DFT results

Crystal & Space group & System & Method & Remark & Result & measured \\
\hline
Cs2SnS2O8 & R-3m & - & r²SCAN & - & mean electronic relative permittivity 3.012; long-wavelength refractive index (mean over directions) 1.735; birefringence (extraordinary less ordinary index) -0.093 & - \\
strontium diiodide (SrI2) & P-62m & - & r2SCAN+D3(BJ)-ATM & - & mean electronic relative permittivity 4.213; long-wavelength refractive index (mean over directions) 2.053; birefringence (extraordinary less ordinary index) -0.021 & SrI2 (Pbca): refractive index = 2.05 (at 435 nm, Eu-doped) \\
Ba3Br5Cl & Amm2 & - & r2SCAN+D3(BJ)-ATM & - & mean electronic relative permittivity 3.413; long-wavelength refractive index (mean over directions) 1.847 & - \\
AlZn2SbSO5 & P1 & using the ScZn2SbSO5 cell parameters & r2SCAN+D3(BJ) & doubtful & mean electronic relative permittivity 5.210; long-wavelength refractive index (mean over directions) 2.283 & - \\